DFT (r2SCAN) run on GdBiTe3 (space group R3m, no. 160) finished: V/N = 36.1 Å³ per atom
DFT (r2SCAN) run on Fr5Cu4O9 (space group Immm, no. 71) finished: heat of formation = -1.01 eV atom⁻¹
an independent-particle absorption spectrum (PBE, shifted to HSE06's gap) run on B-type Dy2O3, gap: HSE06, wavelength: 589, thickness: 500 finished: νd = 46.1
DFT (r2SCAN) run on TiMnIr2 (space group Fm-3m) finished: net spin moment = 1.23 μ_B/atom
DFT (r2SCAN) run on TbScO3 (space group R-3) finished: heat of formation = -3.82 eV atom⁻¹
r2SCAN+U+rVV10 run on V3TeBr7 (space group P1, no. 1) finished: mass density = 4.63 g/cm³, decomposition energy (negative if stable) = 126 meV/atom
r2SCAN+U run on Ag2MnI4 (space group I-42m, no. 121) finished: heat of formation = -0.53 eV atom⁻¹
r2SCAN+rVV10 run on MnSnO4 (space group I41md, no. 109) finished: net spin moment = 0.00 μ_B/atom
r2SCAN+rVV10 run on Ba2AsI2 (space group C2/m, no. 12) finished: net spin moment = 0.00 μ_B/atom
DFT (r2SCAN) run on Mn3S4 (space group P-1) finished: heat of formation = -0.95 eV atom⁻¹
r2SCAN+U run on Cs2Co2O5 (space group Cccm, no. 66) finished: V/N = 20.5 Å³ per atom
DFT (r2SCAN) run on LiBiCr2O6 (space group R3) finished: maximum local magnetic moment = 1.81 Bohr magnetons, saturation magnetic polarisation Js = 0.45 T, spin polarization ratio at the Fermi energy (absolute value) = 100 %, min(E_non-FM) − EFM = 19 meV per magnetic atom
HSEsol run on KBS2 (space group I-42d) finished: theoretical band gap = 3.91 eV
DFT (r2SCAN) run on GdPt3Ga6 (space group P-6m2, no. 187) finished: V/N = 17.6 Å³ per atom
DFT (r2SCAN) run on NaLiSiF6 (space group P-31c, no. 163) finished: mass density = 2.86 g/cm³, cohesion energy = 4.77 eV atom⁻¹
DFT (r2SCAN) run on Ca2La6O9 (space group P-3m1, no. 164) finished: V/N = 19.2 Å³ per atom
DFT (PBE) run on NdRu2SiC (space group Cmcm, no. 63) finished: incompressibility = 176 GPa
derived from r2SCAN and from AFQMC on cohesion (with the RPA's size correction) run on rhombohedral Al4C3 finished: E_coh/V (AFQMC) = 0.480 eV/Å³
r2SCAN+rVV10 run on mackinawite (FeS) finished: ferromagnetic stabilization energy at fixed geometry = -439.0 meV per magnetic atom, change in ferromagnetic stabilization energy per 1% increase in volume = 3.19 meV per magnetic atom, ratio of local moment magnitudes in the ferromagnetic state to those in the antiferromagnetic state = 1.13, fraction of the energy advantage of antiparallel over parallel spins lost on a 1% increase in volume = 0.7 %, AFM stabilization energy relative to FM order at identical geometry = 439 meV per magnetic atom
DFT (r2SCAN) run on LaPt2Al3 (space group C2/m, no. 12) finished: mass density = 8.92 g/cm³, decomposition energy (negative if stable) = 20 meV/atom, cohesion energy = 5.45 eV atom⁻¹, density of states at the Fermi level = 0.45 per eV per atom
DFT (r2SCAN) run on BiOCl (space group P4/ncc, no. 130) finished: heat of formation = -1.40 eV atom⁻¹; vs experiment: BiOCl (P4/nmm): formation enthalpy -87.3 kcal/mol (298 K)
DFT (r2SCAN) run on GdPdCu4 (space group F-43m, no. 216) finished: maximum local magnetic moment = 7.11 Bohr magnetons, saturation magnetic polarisation Js = 1.01 T, spin polarization ratio at the Fermi energy (absolute value) = 28 %, min(E_non-FM) − EFM = 22 meV per magnetic atom
DFT (r2SCAN) run on ThCr2Si2-type BaCo2As2 (space group I4/mmm) finished: maximum local magnetic moment = 1.12 Bohr magnetons, saturation magnetic polarisation Js = 0.00 T, spin polarization ratio at the Fermi energy (absolute value) = 0.0 %, min(E_non-FM) − EFM = -8 meV per magnetic atom
DFT (r2SCAN) run on LuSc3O6 (space group R3, no. 146) finished: theoretical min. direct gap = 4.90 eV
r2SCAN+D3 run on CaGa2Se4 (space group Pc) finished: mass density = 4.38 g/cm³; vs experiment: CaGa2Se4 (BaIn2Se4 type, Fddd): density 4.68 g/cm³ (directly measured density)
DFT (r2SCAN) run on ZrTiHgZn (space group F-43m) finished: incompressibility = 119 GPa
DFT (r2SCAN) run on RbSbTeO6 (space group Imma, no. 74) finished: shear modulus G = 89 GPa, modulus of elasticity in tension = 216 GPa
r2SCAN+rVV10 run on ZnIn2P2 (space group Cm) finished: incompressibility = 37 GPa
hybrid DFT (HSE06) run on Rb2PtAs2 (space group Cmcm, no. 63) finished: theoretical band gap = 1.28 eV
r2SCAN+U run on FeNbCl6 (space group C2, no. 5) (remark: the magnetic order is undecided) finished: maximum local magnetic moment = 3.56 Bohr magnetons, saturation magnetic polarisation Js = 0.16 T, min(E_non-FM) − EFM = 0.0 meV per magnetic atom
r2SCAN+D4 run on HgTe (space group P63/mmc, no. 194) finished: heat of formation = 0.00 eV atom⁻¹; vs experiment: HgTe (F-43m): formation enthalpy -33.89 kJ/mol, or -0.1756 eV/atom
DFT (r2SCAN) run on K4MoO4 (space group P-1) finished: heat of formation = -1.77 eV atom⁻¹